Task: estimate the RPBE result for Mo substituting for Al at the (112)[1-10] symmetric tilt grain boundary in θ-CuAl2 (one solute atom per 0.83 nm²) (remark: not checked against measurements).
Answer: segregation energy from a substitutional site in bulk CuAl2 (negative if bound) (most stable site) -0.70 eV